Calculated properties

## calcium hafnium zirconium antimonide (Ca2HfZrSb4) (P2/m)
PET-MAD-S 1.6 (machine-learned potential) results
remark: without LO-TO splitting
highest optical phonon frequency at Γ: 195 1/cm

## Al3Se2S (C2/m), Immm order
PET-MAD-S 1.6 (machine-learned potential) results
average volume per atom: 19 Å³ per atom